According to LAK on r²SCAN geometries, an O atom (bonded to 1 In and 2 Ga; 3.83 Å from the defect) at interstitial H (charge -1; as H on metal; nearest metals In at 1.8 Å, In at 2.9 Å, Zn at 3.3 Å, In at 3.4 Å and Zn at 3.5 Å) in a-InGaZnO₄ (low density, 5.24 g/cc) (remark: such values missed their lab check; a learned potential made the glass; usually not the lowest form at this charge) has a quadrupole coupling C_Q of ¹⁷O of 4.30 MHz.